Calculated properties

- gaseous RhCl2F: ωB97M-V//ωB97X-D3(BJ) relative energy of the singlet (triplet taken as zero) 15.2 kJ/mol
- gaseous MoH3Cl: PW6B95-D3(BJ)//ωB97X-D3(BJ) (remark: the singlet is spin-contaminated, so the true gap may be twice this) relative energy of the singlet (triplet taken as zero) 40.9 kJ/mol
- gaseous Ni(acac)(CH3), acac: acetylacetonate: PW6B95-D3(BJ)//ωB97X-D3(BJ) (remark: the singlet is spin-contaminated, so the true gap may be twice this) relative energy of the singlet (triplet taken as zero) 27.0 kJ/mol